r²SCAN+rVV10 predicts that neutral H at an interstitial site in ordered Cd2Sn0.5Ge0.5O4 [C2/m, monoclinic] (28-atom cell, μi = μi(pure element)) has an E_form of 0.33 eV. rev-vdW-DF2 predicts that neutral antisite Zn on the Pd sublattice in LaPdZnGe2 [I-4m2, tetragonal] (25-atom cell, μi = μi(pure element)) (remark: doubtful: it includes the strain energy of another functional's geometry) has an E_form of 1.20 eV. r2SCAN predicts that a neutral Ti vacancy (14-fold site) in Ti2Al [P63/mmc, hexagonal] (supercell of 36 atoms, under aluminum-rich conditions) has an E_form of 1.77 eV. r2SCAN predicts that a neutral O vacancy (3-fold site) in K4Hf5O12 [P-3m1, trigonal] (42-atom cell, μi = μi(pure element)) (remark: doubtful) has an E_form of 6.72 eV. HSE06 gives neutral H at an interstitial site in Li2TiN2 [P-3m1, trigonal] (45-atom cell, μi = μi(pure element)) (remark: doubtful: it includes the strain energy of another functional's geometry) an E_form of 2.45 eV. HSE06 gives a neutral O interstitial in Ba2CaAu [R3m] (28-atom cell, from the pure elements) (remark: doubtful: it includes the strain energy of another functional's geometry) an E_form of -5.49 eV. PBEsol predicts that neutral O at an interstitial site in NbFeB4 [P6/mmm, hexagonal] (24-atom cell, μi = μi(pure element)) has an E_form of 3.68 eV. HSE06 predicts that a neutral Zr vacancy (next to 3 C and 2 O) in Zr8C4O3 [C2/m, monoclinic] (30-atom cell, μi = μi(pure element)) (remark: doubtful: it includes the strain energy of another functional's geometry) has an E_form of 3.89 eV. PBEsol predicts that a neutral Hg vacancy (next to 4 Te) in ordered HgS0.2Se0.2Te0.6 [Cm, monoclinic] (30-atom cell, μi = μi(pure element)) has an E_form of 1.30 eV. HSE06 gives a neutral Pt vacancy (site 3 of 3) in Th3Pt4 [R-3, rhombohedral] (supercell of 28 atoms, under thorium-rich conditions) (remark: doubtful: it includes the strain energy of another functional's geometry) an E_form of 0.30 eV. N12 gives a neutral Sr vacancy in ordered Ba0.5Sr0.5Ge [Pmc21, orthorhombic] (32-atom cell, μi = μi(pure element)) (remark: doubtful: it includes the strain energy of another functional's geometry) an E_form of 1.90 eV. vdW-DF gives a neutral Pd vacancy (6-fold site) in CaPdNi2 [R-3m, rhombohedral] (36-atom cell, μi = μi(pure element)) (remark: doubtful: it includes the strain energy of another functional's geometry) an E_form of 2.11 eV. MACE-MPA-0 (machine-learned potential) predicts that a neutral Ag vacancy (12-fold site) in SrAg9Zn3 [P-1, triclinic] (26-atom cell, μi = μi(pure element)) has an E_form of 0.73 eV. r2SCAN gives neutral B at an interstitial site in HfRhAs [Pnma, orthorhombic] (24-atom cell, μi = μi(pure element)) an E_form of 2.81 eV. TPSS predicts that a neutral Ru self-interstitial in ordered LaRuGe0.5Si0.5 [P4mm, tetragonal] (24-atom cell, μi = μi(pure element)) (remark: doubtful: it includes the strain energy of another functional's geometry) has an E_form of 1.48 eV. PBEsol predicts that a neutral P vacancy in a sheet of AsP (supercell of 32 atoms, under phosphorus-rich conditions) (remark: doubtful: a missing or small moment may come from starting with too little spin, or none) has an E_form of 1.77 eV. r²SCAN+SOC gives a neutral C vacancy (site 3 of 7) in Hf3Nb3TiC7 [Cm] (42-atom cell, from the pure elements) (remark: doubtful: it includes the strain energy of another functional's geometry) an E_form of 0.41 eV. PBEsol predicts that neutral N at an interstitial site in La8RhGe5 [I-4, tetragonal] (28-atom cell, μi = μi(pure element)) has an E_form of -1.82 eV. LDA predicts that a neutral U vacancy in CsCl-type uranium monoarsenide (supercell of 32 atoms, under arsenic-rich conditions) (remark: doubtful: it includes the strain energy of another functional's geometry) has an E_form of -0.62 eV. MACE-MPA-0 (machine-learned potential) predicts that neutral antisite Ni on the Pd sublattice in Sr6PdNi [P-31c, trigonal] (32-atom cell, μi = μi(pure element)) has an E_form of 1.41 eV. r2SCAN predicts that a neutral S vacancy in Sc4PS4 [I4/m, tetragonal] (36-atom cell, μi = μi(pure element)) has an E_form of 4.65 eV. r²SCAN+D3(BJ) predicts that a neutral Cl self-interstitial in K2NaSbCl6 [R3, rhombohedral] (30-atom cell, μi = μi(pure element)) has an E_form of 0.30 eV. r2SCAN gives a neutral Sb vacancy in ordered LaAs0.8Sb0.2 [Immm, orthorhombic] (50-atom cell, μi = μi(pure element)) an E_form of 2.85 eV. r2SCAN predicts that a neutral Ta vacancy in KLi6TaO6 [R-3m] (56-atom cell, from the pure elements) has an E_form of 18.27 eV. LDA gives a neutral Sb vacancy (site 2 of 4) in GaAl7As4Sb4 [R3m] (48-atom cell, from the pure elements) (remark: doubtful: it includes the strain energy of another functional's geometry) an E_form of 3.26 eV. HSE06 predicts that a neutral Se vacancy (site 2 of 4) in Cd7HgS4Se4 [P1] (32-atom cell, from the pure elements) (remark: doubtful: it includes the strain energy of another functional's geometry) has an E_form of 3.06 eV. MS-PBEl gives a neutral Zr vacancy in ScHf3Zr2 [P-62m, hexagonal] (48-atom cell, μi = μi(pure element)) (remark: doubtful: it includes the strain energy of another functional's geometry) an E_form of 2.62 eV. PBEsol predicts that a neutral N interstitial in NbIn [I4/mmm] (24-atom cell, Nb-rich) has an E_form of -0.81 eV. HSE06 gives neutral antisite Au on the Sn sublattice (site 2 of 5) in PdAu3Cu3Sn5 [Cm, monoclinic] (36-atom cell, μi = μi(pure element)) (remark: doubtful: it includes the strain energy of another functional's geometry) an E_form of 0.73 eV. PBEsol predicts that a neutral Zn interstitial in Mg3Y3Ir2Zn [P31m] (27-atom cell, from the pure elements) has an E_form of 1.67 eV. PBEsol gives a neutral Ir vacancy in Mg4IrCu3 [P4/mmm, tetragonal] (32-atom cell, μi = μi(pure element)) an E_form of 0.67 eV. PBEsol gives a neutral Ga vacancy (5-fold site) in Sc3Cu6Ga5 [C2/m, monoclinic] (28-atom cell, μi = μi(pure element)) an E_form of 1.99 eV.